DFT results

- AuSb<sub>2</sub>Se in Pmmm, no. 47: DFT-r2SCAN ε<sub>2</sub> at 3 eV excluding the intraband (Drude) term 11, ε<sub>2</sub> at 5 eV excluding the intraband (Drude) term 3.2
- Pt<sub>3</sub>La<sub>5</sub> in P6<sub>3</sub>/mcm, no. 193: DFT-r2SCAN ε<sub>2</sub> at 0.5 eV excluding the intraband (Drude) term 94, ε<sub>2</sub> at 0.75 eV excluding the intraband (Drude) term 66, ε<sub>2</sub> at 1 eV excluding the intraband (Drude) term 67, ε<sub>2</sub> at 1.25 eV excluding the intraband (Drude) term 38, ε<sub>2</sub> at 1.5 eV excluding the intraband (Drude) term 28, ε<sub>2</sub> at 2 eV excluding the intraband (Drude) term 14